Within r2SCAN+rVV10, a C atom (in C6H18N3Ti; bonded to 3 H and N; one of 6 alike) of the adsorbed product of the step Si-H* + Ti(NMe2)4 → Si-Ti(NMe2)3* + HNMe2 on 2×1-reconstructed Si(100) slab with both atoms of every dimer singly H-terminated (coverage 0.85 × 10¹⁴ cm⁻²) (remark: the product may have lower forms) is found to have a smallest bond length d(C–H) of 1.09 Å, a longest C-H bond distance of 1.10 Å, a d_C-N of 1.44 Å and a height above the topmost non-hydrogen atom of the adsorbate-free surface of 4.7 Å.

A C atom (in C2H5Zn; bonded to 3 H and C) of reacted ZnEt2 (split into C2H5Zn (on Al) and C2H5 (on Al)) on clean Al(111) (coverage 0.91 × 10¹⁴ cm⁻²) was studied in r2SCAN+rVV10 (remark: other products may be lower), where its smallest bond length d(C–H) equals 1.09 Å, its longest C-H bond distance equals 1.10 Å, its bonded C–C distance equals 1.53 Å and its height above the topmost non-hydrogen atom of the adsorbate-free surface equals 4.1 Å.

Within r2SCAN+rVV10, a C atom (bonded to 3 H and O) of intact adsorbed Hf(MeCp)2Me(OMe) on dried amorphous SiO2 substrate with exposed, strained silicon sites and 1.4 × 10¹⁴ free OH groups per cm² (coverage 0.69 × 10¹⁴ cm⁻²) (remark: one small patch, and a learned potential made the glass; the surface is metastable, as it has a lower form) is found to have a smallest bond length d(C–H) of 1.08 Å, a longest C-H bond distance of 1.09 Å, a d_C-O of 1.45 Å and a height above the topmost non-hydrogen atom of the adsorbate-free surface of 1.6 Å.

Within r2SCAN+rVV10, a C atom (in C4H12NSi; bonded to 3 H and N; one of 2 alike) of reacted SiMe2(NMe2)2 (split into C4H12NSi (on Hf and O) and C2H6N (on Hf)) on clean monoclinic HfO2(-111) surface (coverage 0.76 × 10¹⁴ cm⁻²) (remark: other products may be lower) is found to have a smallest bond length d(C–H) of 1.09 Å, a longest C-H bond distance of 1.10 Å, a d_C-N of 1.47 Å and a height above the topmost non-hydrogen atom of the adsorbate-free surface of 2.2 Å.

Within r2SCAN+rVV10, a C atom (bonded to 3 H and N; C-N 1.47 Å) of intact adsorbed (3-dimethylaminopropyl)dimethylindium on bare amorphous InGaZnO4 (coverage 0.86 per nm²) (remark: one small patch, and a learned potential made the glass; partly dissociated, with a bond stretched by over 18%; at best metastable, as a reacted form is lower) is found to have a smallest bond length d(C–H) of 1.09 Å, a longest C-H bond distance of 1.10 Å and a height above the topmost non-hydrogen atom of the adsorbate-free surface of 3.9 Å.

Within r2SCAN+rVV10, a C atom (bonded to 3 H and N; 1.9 Å above the adsorbate-free surface's top heavy atom; one of 7 alike) of intact adsorbed Sn(NMe2)4 on Ru(0001), with a quarter layer of O in hcp hollows (2×2) (coverage 0.99 per nm²) (remark: at best metastable, as a reacted form is lower; a bond of the surface opens) is found to have a smallest bond length d(C–H) of 1.09 Å, a longest C-H bond distance of 1.10 Å and a d_C-N of 1.46 Å.

Within r2SCAN+rVV10, a C atom (bonded to 3 H and O) of intact adsorbed SiMe3(OMe) on clean Cu(111) (coverage 1.14 × 10¹⁴ cm⁻²) is found to have a smallest bond length d(C–H) of 1.09 Å, a longest C-H bond distance of 1.10 Å, a d_C-O of 1.43 Å and a height above the topmost non-hydrogen atom of the adsorbate-free surface of 2.9 Å.

Within r2SCAN+rVV10, a C atom (in C2H6B; bonded to 3 H and B, and to Ir of the surface) of reacted BMe3 (split into C2H6B (on Ir) and CH3 (on Ir)) on bare Ir(111) (coverage 0.98 per nm²) (remark: other products may be lower) is found to have a smallest bond length d(C–H) of 1.09 Å, a longest C-H bond distance of 1.14 Å, a d_C-B of 1.63 Å, a distance from adsorbate C to the bonded surface Ir atom of 2.40 Å and a height above the topmost non-hydrogen atom of the adsorbate-free surface of 2.4 Å.